Computed values

Compound, System, Theory, Remark, Magnitude of the difference between its faces' vacuum levels [eV]
a free-standing (011) film of 8 cation layers cut from antipolar orthorhombic (Pbca) HfO2, "indexed on a 10.0 × 5.2 × 5.0 Å cell, with 6 H2O taken up on each face per 72 Å² cell", LDA on r²SCAN+rVV10 geometries, not checked against measurements; some molecules are loosely bound and turn easily; sensitive to the arrangement of H, 0.00
a free-standing (100) film of 8 cation layers cut from tetragonal (P42/nmc) Hf0.5Zr0.5O2, "indexed on a 3.6 × 3.6 × 5.2 Å cell, Hf and Zr in alternate planes, with 1 NH3 taken up on each face per 37 Å² cell", PBEsol on r²SCAN+rVV10 geometries, not checked against measurements; it may have no barrier to the lower form; sensitive to the arrangement of H; only metastable, 0.00
T-phase (P42/nmc) ZrO2 (110) film with 6 layers of metal ions and vacuum on both sides, "indexing cell 3.6 Å × 3.6 Å × 5.2 Å, HCl uptake of 1 per 26 Å² per side", LDA on r²SCAN+rVV10 geometries, not checked against measurements; it may have no barrier to the lower form; sensitive to the arrangement of H; only metastable, 0.12